{"formula": "SrPd2SiAs", "sg": "I4mm", "xc": "DFT-HSE06", "DOS near EF (about ±0.2 eV) [states/eV per atom]": 0.344, "G_VRH [GPa]": 47.49, "Hill-averaged Young's modulus [GPa]": 123.0, "elastic constant C11 [GPa]": 170.6, "elastic constant C12 [GPa]": 46.99, "elastic constant C13 [GPa]": 76.09}
{"formula": "TiNbSnC", "sg": "P-6m2", "xc": "DFT-PBEsol", "DOS near EF (about ±0.2 eV) [states/eV per atom]": 0.581, "G_VRH [GPa]": 88.01, "Hill-averaged Young's modulus [GPa]": 224.4, "elastic constant C11 [GPa]": 264.1, "elastic constant C12 [GPa]": 117.0, "elastic constant C13 [GPa]": 112.2}
{"formula": "VPt5", "sg": "Cmmm", "xc": "DFT-PBEsol", "DOS near EF (about ±0.2 eV) [states/eV per atom]": 1.132, "spin polarization near EF [%]": 19.63, "G_VRH [GPa]": 107.4, "Hill-averaged Young's modulus [GPa]": 285.7, "highest spin magnetic moment among all atomic sites [μB]": 0.598, "Poisson's ratio (Voigt–Reuss–Hill average)": 0.330}
{"formula": "Sc3CoNi2", "sg": "No. 123", "xc": "LDA+SOC", "DOS near EF (about ±0.2 eV) [states/eV per atom]": 0.672, "highest spin magnetic moment among all atomic sites [μB]": 0.173, "maximum magnitude of the site-projected orbital moment [μB]": 0.012}
{"formula": "V2MoCu", "sg": "No. 225", "xc": "r²SCAN+SOC", "DOS near EF (about ±0.2 eV) [states/eV per atom]": 1.187}
{"formula": "infinite-layer SrCuO2", "sg": "No. 123", "case": "+1.2% uniaxial strain along [110]", "xc": "MGGAC", "DOS near EF (about ±0.2 eV) [states/eV per atom]": 0.180, "⟨vF⟩ [10⁵ m/s]": 6.696}
{"formula": "Ir2CuSn", "sg": "No. 225", "xc": "DFT-PBEsol", "DOS near EF (about ±0.2 eV) [states/eV per atom]": 0.344, "⟨vF⟩ [10⁵ m/s]": 6.708, "G_VRH [GPa]": 73.02, "Hill-averaged Young's modulus [GPa]": 198.7, "elastic constant C11 [GPa]": 285.0, "elastic constant C12 [GPa]": 213.6}
{"formula": "Au2Ag3", "sg": "No. 12", "xc": "DFT-PBEsol", "DOS near EF (about ±0.2 eV) [states/eV per atom]": 0.258, "G_VRH [GPa]": 35.54, "Hill-averaged Young's modulus [GPa]": 98.33, "Poisson's ratio (Voigt–Reuss–Hill average)": 0.383, "polycrystalline longitudinal sound velocity [km/s]": 3.634, "polycrystalline shear wave velocity [km/s]": 1.582}
{"formula": "BaGeAs", "sg": "P-6m2", "xc": "DFT-r2SCAN", "remark": "doubtful", "DOS near EF (about ±0.2 eV) [states/eV per atom]": 0.419, "⟨vF⟩ [10⁵ m/s]": 6.633}
{"formula": "TiNi2Ge", "sg": "No. 194", "case": "on the lattice of ZrNi2Ge", "xc": "DFT (LDA)", "DOS near EF (about ±0.2 eV) [states/eV per atom]": 0.828}
{"formula": "TiTaCSi", "sg": "No. 25", "case": "on the lattice of TiVCSi", "xc": "r²SCAN+SOC", "DOS near EF (about ±0.2 eV) [states/eV per atom]": 0.545}
{"formula": "9R Cu", "xc": "DFT-PBEsol", "DOS near EF (about ±0.2 eV) [states/eV per atom]": 0.300, "⟨vF⟩ [10⁵ m/s]": 10.23, "G_VRH [GPa]": 58.39, "Hill-averaged Young's modulus [GPa]": 156.8, "energy relative to the face-centred cubic (fcc) structure [meV atom⁻¹]": 5.68, "Poisson's ratio (Voigt–Reuss–Hill average)": 0.343, "observed": "Cu (Fm-3m): shear modulus 46 GPa (298 K, annealed), Young's modulus 124 GPa (bulk); Cu (fcc, Fm-3m): Poisson's ratio 0.35"}